Simulation summary

With DFT-PBEsol, we obtain for V7Cu (I4/mmm) a minimum optical phonon frequency ω<sub>min</sub> at the Γ point (imaginary modes negative) of 158.5 cm^-1.
Calculations on ordered CdS<sub>0.25</sub>Se<sub>0.5</sub>Te<sub>0.25</sub> (Amm2, #38) (4 GPa) with evGW@r2SCAN yield a calculated minimum direct band gap of 1.355 eV.